Calculated properties

Within HSE06 + Boltzmann transport with a constant mean free path, B2 AgLi (cell and coordinates from the r²SCAN meta-GGA) (remark: not checked against measurements) is found to have a relative resistivity change in a transverse magnetic field (orbital effect, averaged over three axes, B times mean free path of 100 T nm) of 0.75 %, a relative resistivity change in a transverse magnetic field (orbital effect, averaged over three axes, B times mean free path of 1000 T nm) of 25 %, a three-axis-averaged longitudinal orbital magnetoresistance at Bλ = 100 T·nm of 0.085 % and a three-axis-averaged longitudinal orbital magnetoresistance at Bλ = 1000 T·nm of 1.2 %.
Within DLPNO-CCSD(T)/CBS//B3LYP-D4 plus ωB97M-V/SMD solvation, the reaction SiH(OH)2-SiH3 + F⁻ (Si-Si cleavage, aqueous, Si cluster model) (3 added explicit waters, c(etchant) = 1 mol/L, along the associative path) (remark: this method missed its lab check) is found to have a ΔGRC relative to isolated reactants (T = 25 °C) of 18.7 kJ mol⁻¹, a first transition-state free energy referenced to the reactants at infinite separation (silicon–fluorine bond formation, 25 °C) of 42.0 kJ mol⁻¹, a G(adduct intermediate) − G(separated reactants) at 25 °C of 32.4 kJ mol⁻¹, a G_TS2 − ΣG(isolated reactants) at 25 °C (cleavage of the Si–Si bond and transfer of H) of 44.9 kJ mol⁻¹ and a Gibbs free energy of the product complex relative to the separated reactants at 25 °C of -87.1 kJ mol⁻¹.
the surface reaction MoOCl_ads → MoO_ads + Cl_ads on single-crystal Mo(321) was studied in harmonic transition-state theory on rev-vdW-DF2 (remark: this method missed its lab check on barriers), where its log10 of the rate constant of the forward reaction in s⁻¹ at 200 °C equals 11.3, its log10 of the rate constant of the forward reaction in s⁻¹ at 300 °C equals 11.5, its log10 of the rate constant of the forward reaction in s⁻¹ at 400 °C equals 11.7 and its 300 °C reverse rate constant per site at unit coverages, log10(k/s⁻¹) equals 7.8.
Within detailed balance with unit sticking on r2SCAN+rVV10//rev-vdW-DF2, the Si-terminated MoSi2(10-11) slab (hexagonal bulk structure) with SiCl3CH3 adsorbed (remark: the same calculation in rev-vdW-DF2 missed its lab check on binding energies) is found to have a log10(kd/s⁻¹) for desorption at 200 °C of 11.6, a log10(kd/s⁻¹) for desorption at 300 °C of 12.3 and a log10(kd/s⁻¹) for desorption at 400 °C of 12.8.
Within DFT-HSE06, the complex formed by a nitrogen substitutional on oxygen and an arsenic substitutional on silicon in quartz (SiO2) (P3221) (charge +1, spin 1/2, about C1 symmetry, nucleus: As with 3 O at 1.68 Å and 1 N at 1.76 Å, part of the defect, 1.76 Å from the atom with the most spin) is found to have an arsenic-75 quadrupolar coupling constant CQ of -49.4 MHz, an asymmetry parameter of the electric-field-gradient (EFG) tensor of 0.53, a Voronoi spin population of the atom of 0.004 electrons, a PAW-sphere s spin population of the atom of -0.006 electrons, a Np↑ − Np↓ in the atom's PAW sphere of -0.011 electrons and a d-projected spin magnetization within the atom's PAW sphere of 0.009 electrons.
Within a collision-limit estimate on ωB97M(2)//PBE0-D3(BJ), the gas-phase reaction ZnMe2(py) → ZnMe2 + pyridine (py: pyridine) (remark: not checked against measurements; at the collision or kT/h limit) is found to have an upper-limit estimate of log10(k∞ / s⁻¹) at T = 200 °C of 13.0.
Within HSE06+rVV10 on r2SCAN+rVV10 geometries, single Cs atom on freestanding pristine monolayer 1T-HfS2 (remark: not checked against measurements; may not be converged) is found to have an activation energy for penetration of the sheet from the site where it lands of 8.66 eV.
WI3 adsorbed on the Si-terminated (112) surface of tetragonal WSi2 was studied in rev-vdW-DF2 (remark: this method missed its lab check on binding energies), where its harmonic free energy of adsorption at 10 Pa and 200 °C equals -4.58 eV, its harmonic free energy of adsorption at 10 Pa and 300 °C equals -4.28 eV and its harmonic free energy of adsorption at 10 Pa and 400 °C equals -3.98 eV.
the reaction of Rh(CH2CHCH2)3(g) with 9 O2(g) to give Rh(s), 9 CO2(g) and 15/2 H2(g) was studied in rev-vdW-DF2 (remark: this method missed its lab check, putting depositions too far uphill), where its reaction energy (electronic) equals -36.24 eV, its free energy change of the reaction at 200 °C, 1 bar of each gas equals -40.72 eV, its free energy change of the reaction at 300 °C, 1 bar of each gas equals -41.43 eV and its free energy change of the reaction at 400 °C, 1 bar of each gas equals -42.17 eV.
A nitrogen substitutional on oxygen in MgO (charge +1, spin 1, about D3d symmetry, nucleus: O with 6 Mg at 2.09 to 2.11 Å, 5.94 Å from the atom with the most spin, mean of 6 alike) was studied in r2SCAN on HSE06 geometries (remark: in a test radical the isotropic part was over 25% off the all-electron value), where its ¹⁷O isotropic hyperfine coupling constant equals -0.37 MHz and its uniaxial hyperfine constant b of the oxygen-17 nucleus (A∥ = a + 2b) equals -0.43 MHz.
An O atom (bonded to 3 Ga; 2.98 Å from the defect) at an O vacancy (charge 0; the missing O was bonded to 1 In, 1 Ga and 2 Zn; nearest metals Ga at 1.6 Å, Zn at 1.8 Å, In at 2.2 Å, Zn at 2.6 Å and Ga at 3.5 Å) in low-density amorphous structure of InGaZnO4 at 5.53 grams per cubic centimetre was studied in LAK on r2SCAN geometries (remark: such values missed their lab check; a learned potential made the glass), where its C_Q(¹⁷O) equals 4.89 MHz.
the gas-phase dissociative ionization e⁻ + B(tBu)Cl2 → BCl2 + tBu⁺ + 2 e⁻ was studied in r2SCAN-D4//ωB97X-D3(BJ) (remark: not checked against measurements), where its thermodynamic threshold (T = 0 K) equals 10.44 eV.
Within PBEsol on HSE06 geometries, an As dangling bond (backed by one Al, one Ga and one In) (charge -1; 0.8 Å into the In0.5Ga0.5As from the interface; nearest its centre are As at 0.0 Å, Ga at 2.5 Å and Al at 2.5 Å) in a stack of Al2O3 on the As-terminated In0.5Ga0.5As(001) surface (remark: atoms' shifts narrowly missed their lab check; one small model of the interface; the alloy is an ordered stand-in) is found to have an initial-state O 1s core-electron binding energy shift (ΔCEBE) induced by the defect on one atom lying 3.4 Å from its centre, the lower in value of 2 classes at that radius of -0.36 eV, an initial-state O 1s core-electron binding energy shift (ΔCEBE) induced by the defect on one atom lying 3.4 Å from its centre, the higher in value of 2 classes at that radius of -0.28 eV, an O 1s ΔBE due to the defect (initial state, single atom, r = 3.6 Å from the defect centre) of -0.22 eV, an O 1s ΔBE due to the defect (initial state, single atom, r = 3.7 Å from the defect centre) of -0.17 eV, an As 3d ΔBE due to the defect (initial state, single atom, r = 3.8 Å from the defect centre) of -0.20 eV and an Al 2p ΔBE due to the defect (initial state, single atom, r = 3.8 Å from the defect centre) of -0.14 eV.
Within DFT-r2SCAN, a regular O atom near the interface of amorphous Al2O3 on ZnO(11-20) (1.7 Å into the amorphous Al2O3 from interface 1, total charge +1, reaction: O-H → H on another O, sought towards the channel's middle) (remark: one path at one site in one model; only H's modes are counted; not checked against measurements) is found to have a ZPE correction to Ea,fwd with ordinary hydrogen (protium) of -0.137 eV, a zero-point correction to the forward migration or reaction barrier for ²H of -0.097 eV, a zero-point contribution to the barrier of the back reaction with hydrogen of -0.131 eV, a ZPE correction to the reverse activation energy (D) of -0.093 eV, a ZPE correction to the reaction energy (H) of -0.006 eV and a difference in zero-point energy between products and reactants, with deuterium of -0.004 eV.
O in place of one Al atom in the top plane of the Al/Rh-terminated RhAl(110) surface (O relaxes off the site) was studied in rev-vdW-DF2 (remark: this method missed its lab check on pure metals; metastable, as the impurity lies lower away from the site), where its incorporation energy of O in place of Al (vs. gaseous H2O less H2 for O, crystalline Al for the removed atom) equals 2.99 eV and its impurity segregation energy, E(this site) − E(same site type 4.3 Å deep) equals -2.20 eV.
Within CCSD(T)//ωB97X-D3(BJ), the gas-phase dissociative electron attachment e⁻ + SH(NEtMe) → S(NEtMe) + H⁻ (remark: not checked against measurements) is found to have a thermodynamic threshold (T = 0 K) of 2.22 eV.